{"compound": "gas-phase conversion of SiH₂Cl₂ to SiHCl₂OCH(CH₃)₂ via protonolysis by CH₃CH(CH₃)OH with release of H₂", "method": "transition-state theory with Eckart tunneling on ωB97M-V//ωB97X-D3(BJ)", "remark": "this method missed its lab check on rates", "log10 of the rate constant in cm³ molecule⁻¹ s⁻¹ (100 °C, high-pressure limit)": -29.4, "log10 of the rate constant in cm³ molecule⁻¹ s⁻¹ (200 °C, high-pressure limit)": -26.5, "log10 of the rate constant in cm³ molecule⁻¹ s⁻¹ (300 °C, high-pressure limit)": -24.6, "log10 of the rate constant in cm³ molecule⁻¹ s⁻¹ (400 °C, high-pressure limit)": -23.2}
{"compound": "exchange reaction GeH₄(g) + SiH₂Cl₂(g) → GeH₃Cl(g) + SiH₃Cl(g)", "method": "transition-state theory with Eckart tunneling on ωB97M-V//ωB97X-D3(BJ)", "remark": "not checked against measurements", "log10 of the rate constant in cm³ molecule⁻¹ s⁻¹ (100 °C, high-pressure limit)": -39.1, "log10 of the rate constant in cm³ molecule⁻¹ s⁻¹ (200 °C, high-pressure limit)": -33.5, "log10 of the rate constant in cm³ molecule⁻¹ s⁻¹ (300 °C, high-pressure limit)": -29.7, "log10 of the rate constant in cm³ molecule⁻¹ s⁻¹ (400 °C, high-pressure limit)": -27.1}
{"compound": "the gas-phase silylation CuCl + SiH4 → Cu(SiH3) + HCl", "method": "transition-state theory with Eckart tunneling on ωB97M-V//ωB97X-D3(BJ)", "remark": "not checked against measurements", "log10 of the rate constant in cm³ molecule⁻¹ s⁻¹ (100 °C, high-pressure limit)": -24.7, "log10 of the rate constant in cm³ molecule⁻¹ s⁻¹ (200 °C, high-pressure limit)": -22.0, "log10 of the rate constant in cm³ molecule⁻¹ s⁻¹ (300 °C, high-pressure limit)": -20.1, "log10 of the rate constant in cm³ molecule⁻¹ s⁻¹ (400 °C, high-pressure limit)": -18.8}
{"compound": "gas-phase abstraction Ni(tmeda)Cl2 + H → Ni(CH3N(CH2)CH2CH2N(CH3)CH3)Cl2 + H2", "system": "tmeda: tetramethylethylenediamine", "method": "transition-state theory with Eckart tunneling on r2SCAN-D4//ωB97X-D3(BJ)", "remark": "not checked against measurements; spin-contaminated", "log10 of the rate constant in cm³ molecule⁻¹ s⁻¹ (100 °C, high-pressure limit)": -10.3, "log10 of the rate constant in cm³ molecule⁻¹ s⁻¹ (200 °C, high-pressure limit)": -10.5, "log10 of the rate constant in cm³ molecule⁻¹ s⁻¹ (300 °C, high-pressure limit)": -10.7, "log10 of the rate constant in cm³ molecule⁻¹ s⁻¹ (400 °C, high-pressure limit)": -10.8}
{"compound": "the gas-phase silylation Al(C2H5)3 + Si2H6 → Al(C2H5)2(SiH3) + SiH3CH2CH3", "method": "transition-state theory with Eckart tunneling on r2SCAN-D4//ωB97X-D3(BJ)", "remark": "not checked against measurements", "log10 of the rate constant in cm³ molecule⁻¹ s⁻¹ (100 °C, high-pressure limit)": -30.1, "log10 of the rate constant in cm³ molecule⁻¹ s⁻¹ (200 °C, high-pressure limit)": -26.9, "log10 of the rate constant in cm³ molecule⁻¹ s⁻¹ (300 °C, high-pressure limit)": -24.8, "log10 of the rate constant in cm³ molecule⁻¹ s⁻¹ (400 °C, high-pressure limit)": -23.3}
{"compound": "gas-phase activation of H₂O by Ir(acac) to give the oxidative addition product IrH(acac)(OH)", "system": "acac: acetylacetonate", "method": "transition-state theory with Eckart tunneling on PW6B95-D3(BJ)//ωB97X-D3(BJ)", "remark": "the same calculation in ωB97M-V missed its lab check on rates; in ωB97M-V at 300 °C it's limited by collisions, so only an upper bound; overstated, as the saddle lies below the reactants; may be far slower at low pressure", "log10 of the rate constant in cm³ molecule⁻¹ s⁻¹ (100 °C, high-pressure limit)": -9.3, "log10 of the rate constant in cm³ molecule⁻¹ s⁻¹ (200 °C, high-pressure limit)": -9.2, "log10 of the rate constant in cm³ molecule⁻¹ s⁻¹ (300 °C, high-pressure limit)": -9.2, "log10 of the rate constant in cm³ molecule⁻¹ s⁻¹ (400 °C, high-pressure limit)": -9.4}
{"compound": "gas-phase conversion of Ga(CH₃)₃ to Ga(SiHCl₂)(CH₃)₂ via silylation by SiH₂Cl₂ with release of CH₄", "method": "transition-state theory with Eckart tunneling on PBE0-D3(BJ)//ωB97X-D3(BJ)", "remark": "not checked against measurements", "log10 of the rate constant in cm³ molecule⁻¹ s⁻¹ (100 °C, high-pressure limit)": -30.1, "log10 of the rate constant in cm³ molecule⁻¹ s⁻¹ (200 °C, high-pressure limit)": -26.9, "log10 of the rate constant in cm³ molecule⁻¹ s⁻¹ (300 °C, high-pressure limit)": -24.7, "log10 of the rate constant in cm³ molecule⁻¹ s⁻¹ (400 °C, high-pressure limit)": -23.1}
{"compound": "gas-phase reaction HF + Si(OH)3(Si(OH)3) → SiH(OH)3 + SiF(OH)3", "system": "second reactant: a molecular model of an oxygen vacancy, which is an Si-Si bond; surface modeled: silica", "method": "transition-state theory with Eckart tunneling on ωB97M-V//ωB97X-D3(BJ)", "remark": "not checked against measurements", "log10 of the rate constant in cm³ molecule⁻¹ s⁻¹ (100 °C, high-pressure limit)": -28.0, "log10 of the rate constant in cm³ molecule⁻¹ s⁻¹ (200 °C, high-pressure limit)": -25.0, "log10 of the rate constant in cm³ molecule⁻¹ s⁻¹ (300 °C, high-pressure limit)": -23.0, "log10 of the rate constant in cm³ molecule⁻¹ s⁻¹ (400 °C, high-pressure limit)": -21.6}
{"compound": "homogeneous gas reaction MoO₂I₂ + SiH₄ → MoO(SiH₃)(OH)I₂ (addition route)", "method": "transition-state theory with Eckart tunneling on r2SCAN-D4//ωB97X-D3(BJ)", "remark": "not checked against measurements; may be far slower at low pressure", "log10 of the rate constant in cm³ molecule⁻¹ s⁻¹ (100 °C, high-pressure limit)": -36.7, "log10 of the rate constant in cm³ molecule⁻¹ s⁻¹ (200 °C, high-pressure limit)": -31.9, "log10 of the rate constant in cm³ molecule⁻¹ s⁻¹ (300 °C, high-pressure limit)": -28.6, "log10 of the rate constant in cm³ molecule⁻¹ s⁻¹ (400 °C, high-pressure limit)": -26.2}
{"compound": "the gas-phase protolysis RuCp2 + HI → RuCpI + CpH", "method": "transition-state theory with Eckart tunneling on r2SCAN-D4//ωB97X-D3(BJ)", "remark": "the same calculation in ωB97M-V missed its lab check on rates", "log10 of the rate constant in cm³ molecule⁻¹ s⁻¹ (100 °C, high-pressure limit)": -28.7, "log10 of the rate constant in cm³ molecule⁻¹ s⁻¹ (200 °C, high-pressure limit)": -24.3, "log10 of the rate constant in cm³ molecule⁻¹ s⁻¹ (300 °C, high-pressure limit)": -22.1, "log10 of the rate constant in cm³ molecule⁻¹ s⁻¹ (400 °C, high-pressure limit)": -20.7}
{"compound": "exchange reaction TiF₄(g) + Al(C₂H₅)₃(g) → Ti(C₂H₅)F₃(g) + Al(C₂H₅)₂F(g)", "method": "transition-state theory with Eckart tunneling on ωB97M-V//ωB97X-D3(BJ)", "remark": "not checked against measurements; overstated, as the saddle lies below the reactants", "log10 of the rate constant in cm³ molecule⁻¹ s⁻¹ (100 °C, high-pressure limit)": -9.5, "log10 of the rate constant in cm³ molecule⁻¹ s⁻¹ (200 °C, high-pressure limit)": -9.6, "log10 of the rate constant in cm³ molecule⁻¹ s⁻¹ (300 °C, high-pressure limit)": -10.2, "log10 of the rate constant in cm³ molecule⁻¹ s⁻¹ (400 °C, high-pressure limit)": -10.7}
{"compound": "gas-phase reaction Hf(CH3)2Cp2 + SiH3NHSiH3 → Hf(N(SiH3)2)(CH3)Cp2 + CH4", "system": "second reactant: a molecular model of an imide bridge; surface modeled: silicon nitride", "method": "transition-state theory with Eckart tunneling on PW6B95-D3(BJ)//ωB97X-D3(BJ)", "remark": "not checked against measurements", "log10 of the rate constant in cm³ molecule⁻¹ s⁻¹ (100 °C, high-pressure limit)": -23.7, "log10 of the rate constant in cm³ molecule⁻¹ s⁻¹ (200 °C, high-pressure limit)": -22.4, "log10 of the rate constant in cm³ molecule⁻¹ s⁻¹ (300 °C, high-pressure limit)": -21.6, "log10 of the rate constant in cm³ molecule⁻¹ s⁻¹ (400 °C, high-pressure limit)": -20.9}